Computed values

interstitial H in loosely packed, low-density amorphous InGaZnO4 (4.75 g/cm³), per-site values, averaged by DD-PBE0 + transition-state theory with r2SCAN prefactors (remark: a learned potential made the glass; not checked against measurements; in r2SCAN it would probably ionise first at some sites; a larger cell would probably lower r2SCAN's barrier at some sites) → log10 of the hop rate (s⁻¹) for the lowest-barrier jump of metal-bound H to form a hydroxyl, charge state -1, 100 °C -3.3, log10 of the hop rate (s⁻¹) for the lowest-barrier jump of metal-bound H to form a hydroxyl, charge state -1, 250 °C 1.4, log10 of the hop rate (s⁻¹) for the lowest-barrier jump of metal-bound H to form a hydroxyl, charge state -1, 400 °C 4.1